Simulation summary

orthorhombic Ca2YGa4 (space group Immm) by r²SCAN → Fermi-level DOS projected onto Ca 3d orbitals (per eV per Ca atom) 0.33, Fermi-level DOS projected onto Y 4d orbitals (per eV per Y atom) 0.67, Fermi-level DOS projected onto Ga 4s orbitals (per eV per Ga atom) 0.011, Fermi-level DOS projected onto Ga 4p orbitals (per eV per Ga atom) 0.34
monoclinic V4Ni2Rh3 (space group C2/m) by r²SCAN → Fermi-level DOS projected onto V 3d orbitals (per eV per V atom) 1.18, Fermi-level DOS projected onto Ni 3d orbitals (per eV per Ni atom) 0.54, Fermi-level DOS projected onto Rh 4d orbitals (per eV per Rh atom) 0.49
SrTa2F11 (space group Ibam) by r²SCAN → Fermi-level DOS projected onto Sr 4d orbitals (per eV per Sr atom) 0.004, Fermi-level DOS projected onto Ta 5d orbitals (per eV per Ta atom) 0.34, Fermi-level DOS projected onto F 2p orbitals (per eV per F atom) 0.016
monoclinic Mg7Al3 (space group C2/m) by r²SCAN → Fermi-level DOS projected onto Al 3p orbitals (per eV per Al atom) 0.51
orthorhombic PuNiIr (space group Imma) by r²SCAN → Fermi-level DOS projected onto Pu 6d orbitals (per eV per Pu atom) 0.41, Fermi-level DOS projected onto Pu 5f orbitals (per eV per Pu atom) 1.59, Fermi-level DOS projected onto Ni 3d orbitals (per eV per Ni atom) 0.60, Fermi-level DOS projected onto Ir 5d orbitals (per eV per Ir atom) 0.62
rhombohedral U2SeS (space group R-3m) by r²SCAN → Fermi-level DOS projected onto U 6d orbitals (per eV per U atom) 0.30, Fermi-level DOS projected onto U 5f orbitals (per eV per U atom) 0.77, Fermi-level DOS projected onto Se 4p orbitals (per eV per Se atom) 0.036, Fermi-level DOS projected onto S 3p orbitals (per eV per S atom) 0.039
orthorhombic LaFeGe2 (space group Cmmm) by r²SCAN → Fermi-level DOS projected onto La 5d orbitals (per eV per La atom) 0.47, Fermi-level DOS projected onto La 4f orbitals (per eV per La atom) 0.093, Fermi-level DOS projected onto Fe 3d orbitals (per eV per Fe atom) 0.96, Fermi-level DOS projected onto Ge 4s orbitals (per eV per Ge atom) 0.033, Fermi-level DOS projected onto Ge 4p orbitals (per eV per Ge atom) 0.21
tetragonal LaCoSi3 (space group I4mm) by r²SCAN → Fermi-level DOS projected onto La 5d orbitals (per eV per La atom) 0.22, Fermi-level DOS projected onto La 4f orbitals (per eV per La atom) 0.11, Fermi-level DOS projected onto Co 3d orbitals (per eV per Co atom) 0.54, Fermi-level DOS projected onto Si 3p orbitals (per eV per Si atom) 0.23
Na2CoTe2F (space group P-3m1) by r²SCAN → Fermi-level DOS projected onto Co 3d orbitals (per eV per Co atom) 0.34, Fermi-level DOS projected onto Te 5s orbitals (per eV per Te atom) 0.010, Fermi-level DOS projected onto Te 5p orbitals (per eV per Te atom) 0.22, Fermi-level DOS projected onto F 2p orbitals (per eV per F atom) 0.001
YNi4Sn6 (space group I-42m) by r²SCAN → Fermi-level DOS projected onto Y 4d orbitals (per eV per Y atom) 0.62, Fermi-level DOS projected onto Ni 3d orbitals (per eV per Ni atom) 0.47, Fermi-level DOS projected onto Sn 5s orbitals (per eV per Sn atom) 0.10, Fermi-level DOS projected onto Sn 5p orbitals (per eV per Sn atom) 0.29
YPt4In6 (space group I-42m) by r²SCAN → Fermi-level DOS projected onto Y 4d orbitals (per eV per Y atom) 0.23, Fermi-level DOS projected onto Pt 5d orbitals (per eV per Pt atom) 0.13, Fermi-level DOS projected onto In 5s orbitals (per eV per In atom) 0.018, Fermi-level DOS projected onto In 5p orbitals (per eV per In atom) 0.17
monoclinic Hf2Al3Ge2 (space group C2/m) by r²SCAN → Fermi-level DOS projected onto Hf 5d orbitals (per eV per Hf atom) 0.71, Fermi-level DOS projected onto Al 3p orbitals (per eV per Al atom) 0.19, Fermi-level DOS projected onto Ge 4s orbitals (per eV per Ge atom) 0.042, Fermi-level DOS projected onto Ge 4p orbitals (per eV per Ge atom) 0.17
cubic Zr4Os2N (space group Fd-3m) by r²SCAN → Fermi-level DOS projected onto Zr 4d orbitals (per eV per Zr atom) 0.28, Fermi-level DOS projected onto Os 5d orbitals (per eV per Os atom) 0.30, Fermi-level DOS projected onto N 2p orbitals (per eV per N atom) 0.024
tetragonal SrMg9Ir2 (space group I41/amd) by r²SCAN → Fermi-level DOS projected onto Sr 4d orbitals (per eV per Sr atom) 0.84, Fermi-level DOS projected onto Ir 5d orbitals (per eV per Ir atom) 0.40
rhombohedral CaMgCu17 (space group R3m) by r²SCAN → Fermi-level DOS projected onto Ca 3d orbitals (per eV per Ca atom) 0.27, Fermi-level DOS projected onto Cu 3d orbitals (per eV per Cu atom) 0.093
MnCo6Al5 (space group Cmmm) by r²SCAN → Fermi-level DOS projected onto Mn 3d orbitals (per eV per Mn atom) 0.45, Fermi-level DOS projected onto Co 3d orbitals (per eV per Co atom) 0.48, Fermi-level DOS projected onto Al 3p orbitals (per eV per Al atom) 0.13
monoclinic Ca2Ag2Zn3 (space group C2/m) by r²SCAN → Fermi-level DOS projected onto Ca 3d orbitals (per eV per Ca atom) 0.55, Fermi-level DOS projected onto Ag 4d orbitals (per eV per Ag atom) 0.031, Fermi-level DOS projected onto Zn 3d orbitals (per eV per Zn atom) 0.006
tetragonal MgHfIr4Zn2 (space group P4/mmm) by r²SCAN → Fermi-level DOS projected onto Hf 5d orbitals (per eV per Hf atom) 0.28, Fermi-level DOS projected onto Ir 5d orbitals (per eV per Ir atom) 0.36, Fermi-level DOS projected onto Zn 3d orbitals (per eV per Zn atom) 0.014
orthorhombic Ni5RhZn6 (space group Cmmm) by r²SCAN → Fermi-level DOS projected onto Ni 3d orbitals (per eV per Ni atom) 0.51, Fermi-level DOS projected onto Rh 4d orbitals (per eV per Rh atom) 0.36, Fermi-level DOS projected onto Zn 3d orbitals (per eV per Zn atom) 0.010
LaIrGe (space group P213) by r²SCAN → Fermi-level DOS projected onto La 5d orbitals (per eV per La atom) 0.30, Fermi-level DOS projected onto La 4f orbitals (per eV per La atom) 0.040, Fermi-level DOS projected onto Ir 5d orbitals (per eV per Ir atom) 0.22, Fermi-level DOS projected onto Ge 4s orbitals (per eV per Ge atom) 0.012, Fermi-level DOS projected onto Ge 4p orbitals (per eV per Ge atom) 0.20
monoclinic K3Os2P3 (space group P21/m) by r²SCAN → Fermi-level DOS projected onto Os 5d orbitals (per eV per Os atom) 1.02, Fermi-level DOS projected onto P 3p orbitals (per eV per P atom) 0.71
orthorhombic CoSnAs (space group Pmn21) by r²SCAN → Fermi-level DOS projected onto Co 3d orbitals (per eV per Co atom) 0.66, Fermi-level DOS projected onto Sn 5s orbitals (per eV per Sn atom) 0.028, Fermi-level DOS projected onto Sn 5p orbitals (per eV per Sn atom) 0.44, Fermi-level DOS projected onto As 4s orbitals (per eV per As atom) 0.028, Fermi-level DOS projected onto As 4p orbitals (per eV per As atom) 0.51
monoclinic Ca3NbO6 (space group P21/c) by r²SCAN → Fermi-level DOS projected onto Ca 3d orbitals (per eV per Ca atom) 0.032, Fermi-level DOS projected onto Nb 4d orbitals (per eV per Nb atom) 0.015, Fermi-level DOS projected onto O 2p orbitals (per eV per O atom) 0.46
Ni7PtSi8 (space group P-1) by r²SCAN → Fermi-level DOS projected onto Ni 3d orbitals (per eV per Ni atom) 0.28, Fermi-level DOS projected onto Pt 5d orbitals (per eV per Pt atom) 0.14, Fermi-level DOS projected onto Si 3p orbitals (per eV per Si atom) 0.19
tetragonal Mg2TaAl5 (space group I4/mmm) by r²SCAN → Fermi-level DOS projected onto Ta 5d orbitals (per eV per Ta atom) 1.05, Fermi-level DOS projected onto Al 3p orbitals (per eV per Al atom) 0.25
monoclinic Y6InSi2Se3 (space group C2/m) by r2SCAN+rVV10 → Fermi-level DOS projected onto Y 4d orbitals (per eV per Y atom) 0.43, Fermi-level DOS projected onto In 5s orbitals (per eV per In atom) 0.004, Fermi-level DOS projected onto In 5p orbitals (per eV per In atom) 0.68, Fermi-level DOS projected onto Si 3p orbitals (per eV per Si atom) 0.27, Fermi-level DOS projected onto Se 4p orbitals (per eV per Se atom) 0.040
tetragonal Mg5ZnIn8 (space group I-4) by r²SCAN → Fermi-level DOS projected onto Zn 3d orbitals (per eV per Zn atom) 0.009, Fermi-level DOS projected onto In 5s orbitals (per eV per In atom) 0.13, Fermi-level DOS projected onto In 5p orbitals (per eV per In atom) 0.45
YPdAuZn (space group R3m) by r²SCAN → Fermi-level DOS projected onto Y 4d orbitals (per eV per Y atom) 0.85, Fermi-level DOS projected onto Pd 4d orbitals (per eV per Pd atom) 0.14, Fermi-level DOS projected onto Au 5d orbitals (per eV per Au atom) 0.059, Fermi-level DOS projected onto Zn 3d orbitals (per eV per Zn atom) 0.008
La2AgGa2 (space group C2/m) by r²SCAN → Fermi-level DOS projected onto La 5d orbitals (per eV per La atom) 0.84, Fermi-level DOS projected onto La 4f orbitals (per eV per La atom) 0.097, Fermi-level DOS projected onto Ag 4d orbitals (per eV per Ag atom) 0.066, Fermi-level DOS projected onto Ga 4s orbitals (per eV per Ga atom) 0.016, Fermi-level DOS projected onto Ga 4p orbitals (per eV per Ga atom) 0.61
hexagonal La10In3Te3 (space group P-62m) by r²SCAN → Fermi-level DOS projected onto La 5d orbitals (per eV per La atom) 0.94, Fermi-level DOS projected onto La 4f orbitals (per eV per La atom) 0.087, Fermi-level DOS projected onto In 5s orbitals (per eV per In atom) 0.012, Fermi-level DOS projected onto In 5p orbitals (per eV per In atom) 0.56, Fermi-level DOS projected onto Te 5s orbitals (per eV per Te atom) 0.011, Fermi-level DOS projected onto Te 5p orbitals (per eV per Te atom) 0.053
cubic LaEuCoH6 (space group F-43m) by r²SCAN → Fermi-level DOS projected onto La 5d orbitals (per eV per La atom) 0.032, Fermi-level DOS projected onto La 4f orbitals (per eV per La atom) 0.006, Fermi-level DOS projected onto Eu 5d orbitals (per eV per Eu atom) 0.027, Fermi-level DOS projected onto Eu 4f orbitals (per eV per Eu atom) 0.048, Fermi-level DOS projected onto Co 3d orbitals (per eV per Co atom) 0.012, Fermi-level DOS projected onto H 1s orbitals (per eV per H atom) 0.002
tetragonal Mg7In (space group I4/mmm) by r²SCAN → Fermi-level DOS projected onto In 5s orbitals (per eV per In atom) 0.047, Fermi-level DOS projected onto In 5p orbitals (per eV per In atom) 0.52